Ti3Cr2N5 in C2/m / LAK / net magnetization 0.42 μ_B/atom
(001)-oriented β-MnB surface, 6.1 Å thick layer / r2SCAN meta-GGA / net magnetization 1.24 μ_B/atom
Fe2Ni3, (001) film, about 13 Å thick ({110} on the underlying cubic axes), with Co for the outermost Ni / DFT (PBE) / net magnetization 1.69 μ_B/atom
bcc Fe in Im-3m, (111) surface, 4.0 Å film / RPBE / net magnetization 2.60 μ_B/atom
Fe₄Cr₃TiS₈ in P3̄m1 / DFT-LDA (remark: not the ground state) / net magnetization 1.18 μ_B/atom
α-TiCl₃, two-dimensional structure, 2 layers thick / r2SCAN+D3(BJ) / net magnetization 0.25 μ_B/atom
(100)-oriented FeCeSi surface in P4/nmm, 6.0 Å thick layer / DFT (PBEsol) / net magnetization 0.00 μ_B/atom
Fe₃Si in Pm3̄m / DFT (PBE) / net magnetization 1.56 μ_B/atom [lab value: Fe3Si (D0_3, Fm-3m): saturation moment per atom = 1.27 μB (6.5 K, bulk, prepared at 800 C)]